Calculated properties

According to HSE06, Y replacing Au in Au2Nb3 (I4/mmm, tetragonal) (1 out of 10) has an electronic density of states near the Fermi level (within about 0.4 eV) of 0.513 states/eV per atom.
At the BLYP level, AlAu4(1 0 1) (I4/m, tetragonal) (slab thickness = 11.6 Å) (remark: doubtful: it includes the strain energy of another functional's geometry) shows an E_surf of 0.30 J/m^2.